Formula & Symmetry & System & Theory & Result \\
\hline
CsLiMg$_{2}$Te$_{3}$ & P222$_{1}$, #17 & - & hybrid DFT (HSE06) & calculated energy gap 2.94 eV \\
Sr4Ru7Sb8 & Pmma & (100) surface & DFT (r2SCAN) & E$_{surf}$ 0.73 J/m² \\